DFT results

According to PET-OMat-S (machine-learned potential), tetragonal GeSc<sub>2</sub>S<sub>4</sub> (space group I-4m2, #119) has a lowest optical phonon at the zone centre (negative if imaginary) of -31.78 cm⁻¹.
At the MACE-MPA-0 (machine-learned potential) level, tetragonal ZrO<sub>2</sub> (+1.2% [001] uniaxial strain) shows a lowest optical phonon at the zone centre (negative if imaginary) of -48.24 cm⁻¹.
According to SevenNet-0+D3(BJ) (machine-learned potential), HfNbO₄ (space group C2/m, no. 12) has a lowest optical phonon at the zone centre (negative if imaginary) of 81.78 cm⁻¹.
At the PET-OMat-S (machine-learned potential) level, rhombohedral Ge<sub>2</sub>SnN<sub>4</sub> (space group R3m, #160) shows a lowest optical phonon at the zone centre (negative if imaginary) of 122.7 cm⁻¹.
At the SevenNet-0 (machine-learned potential) level, orthorhombic InGaAsSb (space group Pmm2, #25) shows a lowest optical phonon at the zone centre (negative if imaginary) of 64.61 cm⁻¹.
At the GGA-PBE level, tetragonal NaZnAs (space group P4/nmm, #129) (+2.25% biaxial strain parallel to (001), zero out-of-plane strain) shows a lowest optical phonon at the zone centre (negative if imaginary) of 42.64 cm⁻¹.
According to DFT-LDA, trigonal HgZnSe<sub>2</sub> (space group P3m1, #156) has a lowest optical phonon at the zone centre (negative if imaginary) of 28.42 cm⁻¹.
At the SevenNet-l3i5 (machine-learned potential) level, MoP (space group P-6m2) (-2.4% biaxial strain in the (0001) plane) shows a lowest optical phonon at the zone centre (negative if imaginary) of 341.7 cm⁻¹.